Calculated properties

According to r2SCAN meta-GGA, monoclinic Sc3SiTe2 (0 1 0) (C2/m, monoclinic) (18.0 Å thin film) has a work function of 3.7 eV.
At the PBEsol+U level, As replacing S (As_S) in tetragonal NpOS (P4/nmm, tetragonal) (1 in every 8 substituted) shows a net spin moment of the cell of 25.47 μB and a largest spin moment on one atom of 2.941 μB.
According to DFT (PBEsol), tetragonal ZnVHf2 (1 1 0) (P4/mmm, tetragonal) (6.9 Å thin film) (remark: doubtful) has a mean distance to the nearest neighbour of 2.747 Å, a distance between the film's outermost nuclei of 4.622 Å and a shortest distance between two atoms of 2.668 Å.
At the HISS level, lacunar spinel V4GeSe8 (0 0 1) (15.1 Å thin film) (remark: doubtful: this k-mesh is coarse for a metal) shows a work function of 5.1 eV.
According to DFT (PBEsol), tetragonal Zn2Ru2YC (P4/mmm, tetragonal) has a density of states within about 0.4 eV of the Fermi level of 0.474 states/eV per atom.
At the rev-vdW-DF2 level, a sheet of As2SSe2 (R-3m) (2 layers) shows an ionization energy of 5.4 eV.
According to HSE06 hybrid DFT, a (010) film of Pd6AuZn2 (about 11 Å thick ({001} on the underlying tetragonal axes), with Pt for the outermost Pd) has a density of states within about 0.2 eV of the Fermi level of 0.411 states/eV per atom.
According to HISS+SOC, the (010) surface of Bi2InS4I (C2/m) (7.9 Å film) has an ionization energy of 6.9 eV.
According to r2SCAN meta-GGA, tetragonal Ni2Fe (0 0 1) (I4_1/amd, tetragonal) (10.5 Å thin film) has a density of states within about 0.2 eV of the Fermi level of 0.747 states/eV per atom and a largest spin moment on one atom of 3.278 μB.
According to DFT (PBEsol), the (100) surface of Au3Ge2 (P-1) (4.9 Å film) has a surface energy of 0.7 J/m2.
According to WC, Sb replacing S (Sb_S) (site 1 of 3) in hexagonal LuLa3BeS7 (P6_3, hexagonal) (1 in every 14 substituted) has a net spin moment of the cell of 0.999 μB and a largest spin moment on one atom of 0.233 μB.
According to DFT (PBEsol), a neutral vacancy on the Ge sublattice (V_Ge) in orthorhombic Nb5Ge (Cmmm, orthorhombic) (simulation box of 24 atoms) has a density of states within about 0.4 eV of the Fermi level of 0.887 states/eV per atom.
According to DFT (PBEsol), SnPb5S3Se3 (Cm) (remark: doubtful: the gap is so narrow that the bands may be inverted) has a hole mass (harmonic mean over directions) of 0.127 m_e.
According to WC, cubic AgLuCs2F6 (1 1 0) (Fm-3m, cubic) (12.9 Å thin film) has an ionization energy of 5.8 eV.
According to HSE12s+SOC, cubic NbSi (0 0 1) (P2_13, cubic) (10.0 Å thin film) has a density of states within about 0.2 eV of the Fermi level of 0.415 states/eV per atom.
According to DFT-LDA, tetragonal PbCa4Te5 (0 0 1) (I4/mmm, tetragonal) (15.8 Å thin film) has an ionization energy of 4.8 eV.
At the mBEEF level, Ta replacing Sb (Ta_Sb) (5-fold site) in orthorhombic antimony trisulfide (1 in every 16 substituted) (remark: doubtful: it includes the strain energy of another functional's geometry) shows a substitution energy of -0.2 eV.
According to HSE06 hybrid DFT, triclinic MoWTi2C3 (P1, triclinic) has a density of states within about 0.4 eV of the Fermi level of 0.277 states/eV per atom.
According to r2SCAN meta-GGA, Br replacing O (Br_O) (site 4 of 5) in orthorhombic strontium pyrotantalate (Cmcm, orthorhombic) (1 in every 28 substituted) has a substitution energy of 4.3 eV.
According to HSE06 hybrid DFT, Ge substituting for P in Ag2CuPS4 (I-4) (1 in 4) has a calculated widest gap near the Fermi level of 2.343 eV and a calculated gap between filled and empty levels of 0.000 eV.
At the PET-MAD-S 1.6 (machine-learned potential) level, Si replacing As (Si_As) (site 2 of 5) in monoclinic Al4Ga2As5Sb (Cm, monoclinic) (1 in every 15 substituted) shows a substitution energy of 1.7 eV.
According to DFT (PBEsol), neutral antisite Nb on the Al sublattice (Nb_Al) in tetragonal AlRu4Nb3 (P4/mmm, tetragonal) (simulation box of 32 atoms) has a density of states within about 0.4 eV of the Fermi level of 0.849 states/eV per atom.
At the DFT (PBEsol) level, orthorhombic Ru5Y6Mg (Immm, orthorhombic) shows an energy of formation of -0.2 eV/atom.
According to r2SCAN+SOC, Sb replacing Sn (Sb_Sn) in cubic Sn3La4 (I-43d, cubic) (1 in every 12 substituted) has a density of states within about 0.4 eV of the Fermi level of 0.632 states/eV per atom.
At the DFT (PBEsol) level, tetragonal Al5PtCo4 (P4/mmm, tetragonal) shows a lowest optical phonon at the zone centre (negative if imaginary) of 63.00 cm⁻¹.
According to r2SCAN meta-GGA, Sc replacing Y (Sc_Y) in rhombohedral Y3LaCa3Te8 (R-3m, rhombohedral) (1 in every 6 substituted) has a lattice constant a of 8.788 Å, a lattice constant c of 21.88 Å, a mean distance from the doped site to its 6 nearest neighbours of 3.023 Å and a change in volume per atom of -0.957 %.
According to DFT (PBEsol), neutral Li in an interstitial position (Li_i) in triclinic ordered GaP0.2As0.4Sb0.4 (P1, triclinic) (pure-element reservoirs, 30-atom supercell) (remark: doubtful) has a defect formation energy of -0.2 eV.
According to r2SCAN meta-GGA, Se substituting for Sb (next to 4 Al) in GaAl3Sb4 (Amm2) (1 in 16) has a calculated widest gap near the Fermi level of 0.879 eV and a calculated gap between filled and empty levels of 0.000 eV.
At the DFT (PBEsol) level, tetragonal LaMg5Sr4 (P4/mmm, tetragonal) shows a volume of 34 Å³/atom.
At the vdW-DF2 level, Nb replacing W (Nb_W) in hexagonal VMo2WTe8 (P-6m2, hexagonal) (1 in every 4 substituted) (remark: doubtful: it includes the strain energy of another functional's geometry) shows a substitution energy of -1.2 eV.
At the DFT (PBEsol) level, tetragonal Ni2PtCo (1 0 0) (I4/mmm, tetragonal) (3.6 Å thin film) shows a work function of 5.2 eV.
At the DFT (PBEsol) level, Sc4AgCu (P4/mmm) shows a density of states within about 0.2 eV of the Fermi level of 1.387 states/eV per atom, a spin polarisation near the Fermi level of 22.57 %, a shear modulus (Hill average) of 32.24 GPa, a Young's modulus (Hill average) of 84.40 GPa, an elastic constant C11 of 111.3 GPa and an elastic constant C12 of 47.00 GPa.